Calculated properties

## Mn-doped W(110) with 0.25 ML Mn substituted in the surface layer
PBEsol results
remark: the added element's arrangement is assumed
electron work function: 4.80 eV

## amorphous In-Ga oxide (In:Ga = 3:1), In atom (bonded to 6 O; 3.55 Å from the defect) at an O vacancy (charge +2; the missing O was bonded to 1 In and 2 Ga; nearest metals Ga at 2.1 Å, In at 2.3 Å, Ga at 2.8 Å, In at 3.4 Å and Ga at 3.4 Å)
r²SCAN results
remark: such values missed their lab check, which had only other elements; a learned potential made the glass; includes a lasting rearrangement of the glass
¹¹⁵In NQCC (C_Q): 198 MHz
quadrupolar asymmetry: 0.14

## freestanding HfO2 membrane with (-111) faces and 6 cation layers, derived from the monoclinic P21/c polymorph, bare, doped with 1 Be for Hf and 1 O vacancy per 44 Å² cell, dopants in the second cation layer
r2SCAN on r2SCAN+rVV10 geometries results
remark: not checked against measurements
solution energy (taking up wurtzite BeO and giving off monoclinic HfO2): 2.680 eV per Be
change in vacuum-level offset upon doping (face nearer the dopants minus far face): -0.02 eV

## gas-phase dissociative electron attachment e⁻ + TiCl3(OMe) → TiCl3⁻ + OCH3
r2SCAN-D4//ωB97X-D3(BJ) results
remark: not checked against measurements
0 K thermochemical limit for the reaction: 2.32 eV